Calculated properties

Task: estimate the DFT (r2SCAN) result for C2 K1 O6 Sc1 (space group R-3, No. 148) (substrate: GaN(0001)).
Answer: lattice mismatch strain with the GaN(0001) substrate at the best simple match 9.5 %, strain ε of the best symmetry-retaining coincidence lattice with GaN(0001) 9.5 %, misfit strain ε on the GaN(0001) substrate (optimal simple match with symmetry preserved) 9.5 % and smallest commensurate supercell area on GaN(0001) with strain ≤ 2% 184 Å²